First-principles data

- luzonite-type Ga0.75Al0.25As, Al-site Pt, atomically ordered alloy: G₀W₀@r2SCAN + r2SCAN relaxation energies (remark: spin-orbit coupling matters here, and is left out; less sure for a partly filled d or f shell; a lower state may be missing; not converged with the cell's size; not checked against measurements) (+1/0) donor level above the valence band 0.49 eV, (0/-1) acceptor level above the valence band 0.88 eV, (-1/-2) double acceptor level above the valence band 1.45 eV
- tungstenite (tungsten disulfide) (P63/mmc), H in an interstitial position paired with W-site Mo, 2H polytype, at the measured lattice, charge 0, Cs symmetry, local vibrational mode: the 2nd highest of 4, a bend or wag of H across its bond to S: r2SCAN H→D isotope shift of the defect's harmonic vibrational frequency -186.9 cm-1, harmonic frequency ratio r = ω(H)/ω(D) for deuterium substitution of the defect's hydrogen 1.379, isotopic shift of the harmonic frequency on replacing ³²S with ³⁴S at one site 1.40 Å from the H atom of the defect -0.7 cm-1
- Bi2/4H-SiC(0001):H (one H on each top-layer Si), unreacted adsorbed state: PBEsol (remark: the same calculation in r2SCAN+rVV10 missed its lab check) energy difference between heaped or upright and flat-lying structures (former minus latter) 0.00 eV
- aluminum nitride (AlN), Al-site Os, charge -1, spin 1, about C3v symmetry, nucleus: Al with 4 N at 1.87 to 1.93 Å, 3.27 Å from the atom with the most spin, mean of 3 alike: PBEsol on HSE06 geometries aluminum-27 nuclear quadrupole coupling eQV_zz/h 4.67 MHz, integrated spin magnetization in the atom's Voronoi volume 0.004 electrons
- β-Si3N4(0001) with NH2 at 6.0 × 10¹⁴ cm⁻² and NH at 6.0 × 10¹⁴ cm⁻², reaction NH2* + H2O2 → OOH* + NH3 (surface group's replacement), lateral cell size 1.50 nm²: r2SCAN+rVV10 (remark: the saddle covers only part of the step) ZPE contribution to Ea (from the adsorbed state) 0.00 eV, zero-point vibrational energy (ZPVE) correction to the transition state energy with respect to the isolated reactants 0.08 eV
- gaseous SiH2ClI, name: chloroiodosilane: binary-encounter-Bethe (BEB) theory on G0W0 levels//ωB97X-D3(BJ) (remark: not checked against measurements) Maxwellian electron-impact ionization rate coefficient at Te = 2 eV 4e-16 m³/s, Maxwellian electron-impact ionization rate coefficient at Te = 3 eV 3.3e-15 m³/s, Maxwellian electron-impact ionization rate coefficient at Te = 5 eV 2.1e-14 m³/s, Maxwellian electron-impact ionization rate coefficient at Te = 10 eV 1e-13 m³/s
- rutile germanium dioxide, Ge-site vanadium, charge 0, spin 1/2, about D2h symmetry, nucleus: V with 6 O at 1.91 to 1.92 Å, part of the defect and with the most spin: PBEsol on HSE06 geometries (remark: transition-metal guests' couplings missed their lab check; the orbital term is left out, and may be large) isotropic ⁵¹V hyperfine coupling constant -91.4 MHz, ⁵¹V anisotropic hyperfine coupling constant b (A∥ = A_iso + 2b) -98.0 MHz
- adsorbate-free Rh(111) surface, ordered monolayer of the phosphonic acid C11H23O3P (R-PO(OH)2 → RPO3H* + ½ H2, R = undec-10-enyl), grafting density 3.22 molecules/nm², 1 per simulation cell: rev-vdW-DF2 (remark: this kind of calculation missed its lab check) monolayer height, measured from the uncoated surface's highest atom to the molecules' highest atom with H omitted 11.4 Å
- Ta (P42/mnm), interstitial H, under 1 bar of H2, if no compound forms: RPBE on rescaled r2SCAN geometries (remark: beyond the dilute limit, so only a formal value) log10 of the equilibrium concentration of dissolved H in atoms per host atom at 100 °C 1.2, log10 of the equilibrium concentration of dissolved H in atoms per host atom at 400 °C -1.1
- phosphorus adatom on iron (100): transition-state theory on RPBE (remark: the same calculation in r2SCAN+rVV10 missed its lab check on barriers) hopping rate per path in the easiest direction at 25 °C 1.4e-07 s⁻¹, hopping rate per path in the easiest direction at 100 °C 0.0012 s⁻¹, hopping rate per path in the easiest direction at 250 °C 38 s⁻¹, hopping rate per path in the easiest direction at 400 °C 12000 s⁻¹
- loss of one H atom from adsorbed HCOOH to the Mo(110) surface, leaving COOH* and H*, at a N(CH3)2 precoverage of 4.5 per nm², lateral cell area: 1.12 nm²: optB88-vdW//rev-vdW-DF2 (remark: not checked against measurements; the layer rearranges into a higher form than its reference, and a lower one may exist) reaction energy for separately adsorbed reactants and products -0.61 eV
- Ru(0001) surface with a (2×2) overlayer of O in hcp hollows at 0.25 ML coverage, band of the Ru-F stretch of F bonded to Ru and W (mixed with the skeletal bend at W bonded to five F and O; 2 modes per cell) at the reacting site after the step WF6 → WF5* + F*, A_cell = 1.0 nm²: rev-vdW-DF2 (remark: such values missed their lab check in r2SCAN+rVV10; the product may have lower forms) mean harmonic wavenumber weighted by IR intensity 314 cm-1
- MgO (Fm-3m), B on Mg's site next to B on Mg's site, charge -1, C2v symmetry, local vibrational mode: the 3rd highest of 5, shared by the defect's B and B: RPBE at r2SCAN's lattice (remark: its lab check passed, but had no case like this) harmonic vibrational frequency 918 cm-1
- regular Si-O bond near the interface of crystalline monoclinic HfO2(001) on amorphous SiO2, 0.6 Å into the amorphous SiO2 from interface 1, total charge 0, reaction: Si-O + NH3 → Si-NH2 + H-O: r2SCAN (remark: one path at one site in one model; the bonds that change differ from those named; not checked against measurements) initial-state energy relative to the isolated neutral site and gas-phase NH3 -0.21 eV, energy change from the isolated neutral site and gaseous NH3 to the final state 0.12 eV
- amorphous indium-gallium oxide (1:5 In:Ga), O atom (bonded to 3 Ga at 1.82 to 2.12 Å), defect-free, melt-quenched sample 3: r2SCAN with semicore states (remark: such values missed their lab check; a learned potential made the glass; the sign means little, as η is near 1) C_Q(¹⁷O) 5.28 MHz
- α-quartz SiO2 (P3221), Hf on Si's site next to Hf on Si's site, charge -1, spin 1/2, about C1 symmetry, nucleus: Hf with 4 O at 1.95 to 1.98 Å, part of the defect and with the most spin: r2SCAN on HSE06 geometries integrated spin magnetization in the atom's Voronoi volume 0.388 electrons